DFT results

Within r²SCAN, La2CuAu3Al4 (P-4m2) is found to have a minimum Au–Al interatomic distance of 2.55 angstrom, a minimum Cu–Al interatomic distance of 2.55 angstrom and a minimum La–Al interatomic distance of 3.37 angstrom.
Within r²SCAN, Sc2MgPt (P4/mmm) is found to have a minimum Sc–Pt interatomic distance of 2.85 angstrom and a minimum Sc–Mg interatomic distance of 3.11 angstrom.
Within r²SCAN, AmP7 (P21/c) is found to have a shortest P–P bond length of 2.19 angstrom and a minimum Am–P interatomic distance of 3.00 angstrom.
Within r²SCAN, YAuIn (P-62m) is found to have a minimum Au–In interatomic distance of 2.83 angstrom and a minimum Y–Au interatomic distance of 3.07 angstrom.
YAgUS4 (Imma) was studied in r2SCAN+rVV10, where its minimum Ag–S interatomic distance equals 2.57 angstrom, its minimum U–S interatomic distance equals 2.69 angstrom and its minimum Y–S interatomic distance equals 2.73 angstrom.
Within r²SCAN, Rb2AuF5 (P4/mmm) is found to have a minimum Au–F interatomic distance of 1.96 angstrom and a minimum Rb–F interatomic distance of 2.89 angstrom.
Ca2YAl9 (R-3m) was studied in r²SCAN, where its shortest Al–Al bond length equals 2.68 angstrom, its minimum Ca–Al interatomic distance equals 3.22 angstrom and its minimum Y–Al interatomic distance equals 3.22 angstrom.
Within r2SCAN+U, Ba2CuUO6 (I4/mmm) is found to have a minimum Cu–O interatomic distance of 1.99 angstrom, a minimum U–O interatomic distance of 2.02 angstrom and a minimum Ba–O interatomic distance of 2.90 angstrom.
Within r²SCAN, BaTiGe2O7 (C2) is found to have a minimum Ge–O interatomic distance of 1.72 angstrom, a minimum Ti–O interatomic distance of 1.89 angstrom and a minimum Ba–O interatomic distance of 2.52 angstrom.
Li2TlF5 (Cmcm) was studied in r²SCAN, where its minimum Li–F interatomic distance equals 1.90 angstrom and its minimum Tl–F interatomic distance equals 2.12 angstrom.
Within r²SCAN, Li2MgGeSe4 (Pmn21) is found to have a minimum Ge–Se interatomic distance of 2.36 angstrom, a minimum Li–Se interatomic distance of 2.51 angstrom and a minimum Mg–Se interatomic distance of 2.56 angstrom.
Within r²SCAN, V2RhIr3 (Cmmm) is found to have a minimum V–Ir interatomic distance of 2.63 angstrom and a minimum Rh–Ir interatomic distance of 2.67 angstrom.
HgP2H4 (Cc) was studied in r²SCAN, where its minimum P–H interatomic distance equals 1.42 angstrom and its minimum Hg–H interatomic distance equals 3.07 angstrom.
Within r2SCAN+rVV10, Fr2YbCl4 (I4/mmm) is found to have a minimum Yb–Cl interatomic distance of 2.67 angstrom and a minimum Fr–Cl interatomic distance of 3.50 angstrom.
PbInS2Br (P21/m) was studied in r2SCAN+rVV10, where its minimum In–S interatomic distance equals 2.45 angstrom, its minimum In–Br interatomic distance equals 2.56 angstrom and its minimum Pb–S interatomic distance equals 2.77 angstrom.
Within r2SCAN+rVV10, C15H13Cl4N3Zn (Imm2) is found to have a minimum N–H interatomic distance of 1.03 angstrom, a minimum H–C interatomic distance of 1.08 angstrom, a minimum N–C interatomic distance of 1.33 angstrom and a minimum Zn–Cl interatomic distance of 2.26 angstrom.
Within r²SCAN, pyrochlore terbium ruthenate is found to have a minimum Ru–O interatomic distance of 2.00 angstrom and a minimum Tb–O interatomic distance of 2.20 angstrom.
Within r2SCAN+rVV10, K8SrPo6 (I-42m) is found to have a shortest Po–Po bond length of 3.18 angstrom, a minimum Sr–Po interatomic distance of 3.32 angstrom and a minimum K–Po interatomic distance of 3.63 angstrom.
Sr2CaTeO6 (R-3) was studied in r²SCAN, where its minimum Te–O interatomic distance equals 1.93 angstrom, its minimum Ca–O interatomic distance equals 2.27 angstrom and its minimum Sr–O interatomic distance equals 2.54 angstrom.
Within r²SCAN, CuCrHfS4 (P2/m) is found to have a minimum Cu–S interatomic distance of 2.41 angstrom, a minimum Cr–S interatomic distance of 2.44 angstrom and a minimum Hf–S interatomic distance of 2.53 angstrom.
La3Au4Al4 (Immm) was studied in r²SCAN, where its minimum Au–Al interatomic distance equals 2.55 angstrom and its minimum La–Au interatomic distance equals 3.31 angstrom.
Sr2La4Mg2RuO12 (P4/nmm) was studied in r²SCAN, where its minimum Mg–O interatomic distance equals 1.94 angstrom, its minimum Ru–O interatomic distance equals 1.94 angstrom, its minimum La–O interatomic distance equals 2.33 angstrom and its minimum Sr–O interatomic distance equals 2.34 angstrom.
Within r2SCAN+U+rVV10, Fe2PtI8 (C2/m) is found to have a minimum Fe–I interatomic distance of 2.49 angstrom and a minimum Pt–I interatomic distance of 2.63 angstrom.
LaPdGa11 (C2/m) was studied in r²SCAN, where its shortest Ga–Ga bond length equals 2.59 angstrom, its minimum Pd–Ga interatomic distance equals 2.59 angstrom and its minimum La–Ga interatomic distance equals 3.33 angstrom.